{"formula": "Ag6GeSi2O9", "sg": "P2_12_12_1, no. 19", "xc": "r2SCAN", "atomic volume [Å³ per atom]": 13.6}
{"formula": "ZnSb2", "sg": "P41212", "xc": "HSE06", "formation energy from the elements [eV per atom]": -0.11}
{"formula": "sodium tetrachloromercurate", "sg": "Cmmm, no. 65", "xc": "r²SCAN+rVV10", "total magnetic moment per atom [μB/atom]": 0.00}
{"formula": "chalcopyrite-type zinc tin phosphide", "xc": "TASK", "computed bandgap energy [eV]": 1.83, "lab value": "band gap 1.66 eV (298 K, direct)"}
{"formula": "Hg3In6P5S4", "sg": "I-4m2, no. 119", "xc": "r²SCAN+rVV10", "total magnetic moment per atom [μB/atom]": 0.00}
{"formula": "Ti5GeN4", "sg": "P6_3/mmc, no. 194", "xc": "r2SCAN", "formation energy from the elements [eV per atom]": -1.68}
{"formula": "Rh4Si3As", "sg": "Cmc2_1, no. 36", "xc": "r2SCAN", "square root of the Fermi-surface average of v_F² [10⁵ m/s]": 5.43, "ω_p,a [eV]": 4.90, "intraband plasma frequency for b-axis polarisation [eV]": 1.68, "ω_p (E ∥ c) [eV]": 1.61}
{"formula": "Y3BiMgSe3", "sg": "P4/mmm, no. 123", "xc": "r²SCAN+rVV10", "density ρ [g/cm^3]": 6.05, "cohesive energy [eV per atom]": 4.78, "N(E_F) [per eV per atom]": 0.301}
{"formula": "LaPaO4", "sg": "R-3m, no. 166", "xc": "HSE06", "total magnetic moment per atom [μB/atom]": 0.00}
{"formula": "CaPd3P", "sg": "Aea2, no. 41", "xc": "r2SCAN", "formation energy from the elements [eV per atom]": -0.85}
{"formula": "Pd5GaAs", "sg": "P4/mmm", "case": "(112) surface", "xc": "r2SCAN", "WF [eV]": 4.80}
{"formula": "DyPtIn", "sg": "P-62m, no. 189", "case": "(30-32) surface plane", "xc": "r2SCAN", "WF [eV]": 3.75}